DFT results

ZrNb$_{2}$ (Fmmm); PET-OMat-S (machine-learned potential); highest zone-center phonon frequency of the computed cell: 216.6 cm⁻¹
Sr$_{2}$MnCdO$_{2}$Se$_{2}$ (Cm); HSE; highest zone-center phonon frequency of the computed cell: 592.5 cm⁻¹; max. atomic spin moment m$_{s}$: 4.035 μB
HfCoZnIn (Imm2); GGA-PBEsol; highest zone-center phonon frequency of the computed cell: 208.7 cm⁻¹
BaSrZrPdO$_{6}$ (F$\bar{4}$3m); r²SCAN; highest zone-center phonon frequency of the computed cell: 784.9 cm⁻¹
BaSrCaWO6 (Cm); GGA-PBEsol; highest zone-center phonon frequency of the computed cell: 809.5 cm⁻¹
MoWO4 (P4/mmm); GGA-PBEsol; highest zone-center phonon frequency of the computed cell: 665.6 cm⁻¹; max. atomic spin moment m$_{s}$: 1.435 μB
CdSbS$_{2}$Br (C2/m); r²SCAN; highest zone-center phonon frequency of the computed cell: 324.8 cm⁻¹
I2Cl (C2); LDA; highest zone-center phonon frequency of the computed cell: 247.5 cm⁻¹
Mg$_{6}$SO$_{3}$Se$_{2}$ (P1); HSE; highest zone-center phonon frequency of the computed cell: 552.0 cm⁻¹; Mg$_{3}$S$_{2}$Se–Mg$_{3}$O$_{2}$Se mixing energy (Cc endmembers as reference): 43.47 meV per atom
ZrMnCoSi (F$\bar{4}$3m); r²SCAN; highest zone-center phonon frequency of the computed cell: 346.6 cm⁻¹
Sc$_{2}$TaNbO$_{8}$ (C2); r²SCAN; highest zone-center phonon frequency of the computed cell: 817.3 cm⁻¹; ScTaO$_{4}$–ScNbO$_{4}$ mixing energy (C2/c endmembers as reference): 0.319 meV per atom
MgGaAlSe2STe (P1); r²SCAN; highest zone-center phonon frequency of the computed cell: 412.3 cm⁻¹; MgGaAlSe$_{3}$Te–MgGaAlS$_{3}$Te mixing energy (P1 endmembers as reference): 1.995 meV per atom
TiAs$_{2}$O$_{6}$F$_{2}$ (P$\bar{3}$m1); SevenNet-l3i5+D3(BJ) (machine-learned potential); highest zone-center phonon frequency of the computed cell: 988.5 cm⁻¹
Pt4I5Br3 (P1); r²SCAN; highest zone-center phonon frequency of the computed cell: 228.1 cm⁻¹; PtI$_{2}$–PtBr$_{2}$ mixing energy (P21/c endmembers as reference): 6.013 meV per atom
K3RbF8 (Immm); PET-MAD-S 1.6 (machine-learned potential); highest zone-center phonon frequency of the computed cell: 459.0 cm⁻¹
InAl6P4Sb3 (Cm); HSE; highest zone-center phonon frequency of the computed cell: 433.7 cm⁻¹
AlB2-type manganese diboride, +1.12% shear strain between [0001] and [11-20]; SevenNet-l3i5 (machine-learned potential); highest zone-center phonon frequency of the computed cell: 898.7 cm⁻¹; E$_{strain}$: 0.133 meV per atom; τ: 0.511 GPa
Cu$_{3}$ScAl$_{2}$O$_{6}$ (C2/m); r²SCAN; highest zone-center phonon frequency of the computed cell: 751.6 cm⁻¹; CuAlO$_{2}$–CuScO$_{2}$ mixing energy (R$\bar{3}$m endmembers as reference): 36.84 meV per atom
Mg$_{3}$BeC$_{8}$ (Immm); r2SCAN+rVV10; highest zone-center phonon frequency of the computed cell: 2126 cm⁻¹
Rb2InBiBr6 (R3); HSE; highest zone-center phonon frequency of the computed cell: 150.0 cm⁻¹
Al$_{2}$Si$_{2}$O$_{7}$ (C2/m); HSE; highest zone-center phonon frequency of the computed cell: 1272 cm⁻¹
Zn$_{2}$SiGeSb$_{4}$ (I$\bar{4}$); rev-vdW-DF2; highest zone-center phonon frequency of the computed cell: 311.5 cm⁻¹; ZnGeSb$_{2}$–ZnSiSb$_{2}$ mixing energy (I$\bar{4}$2d endmembers as reference): 0.195 meV per atom
YLuCo2C2 (Fmmm); MACE-MPA-0 (machine-learned potential); highest zone-center phonon frequency of the computed cell: 928.9 cm⁻¹; YCoC–LuCoC mixing energy (P42/mmc endmembers as reference): 5.689 meV per atom
KCaBi (P4/nmm); GGA-PBEsol; highest zone-center phonon frequency of the computed cell: 217.3 cm⁻¹
2H-chromium disulfide; rVV10; highest zone-center phonon frequency of the computed cell: 487.5 cm⁻¹
CsRbLi4AsP (Pmm2); HSE; highest zone-center phonon frequency of the computed cell: 461.9 cm⁻¹; CsRbLi$_{4}$As$_{2}$–CsRbLi$_{4}$P$_{2}$ mixing energy (Pmm2 endmembers as reference): 2.223 meV per atom
SrPb$_{2}$SiCl$_{2}$ (C2/m); HSE; highest zone-center phonon frequency of the computed cell: 323.3 cm⁻¹
SnPt$_{3}$S$_{4}$Se$_{2}$Te$_{2}$ (P1); r2SCAN+D3(BJ); highest zone-center phonon frequency of the computed cell: 303.4 cm⁻¹; Pt$_{2}$S$_{2}$SeTe–Sn$_{2}$S$_{2}$SeTe mixing energy (Cm endmembers as reference): -24.29 meV per atom
Ir$_{4}$Bi$_{4}$Se$_{3}$S (R3); HSE; highest zone-center phonon frequency of the computed cell: 317.5 cm⁻¹; IrBiSe–IrBiS mixing energy (P213 endmembers as reference): 7.691 meV per atom
barium titanium oxide (R$\bar{3}$); r²SCAN; highest zone-center phonon frequency of the computed cell: 692.0 cm⁻¹
baddeleyite-type NbNO; r²SCAN; highest zone-center phonon frequency of the computed cell: 808.9 cm⁻¹
LaLuAg2O2 (Imma); MACE-MPA-0 (machine-learned potential); highest zone-center phonon frequency of the computed cell: 536.0 cm⁻¹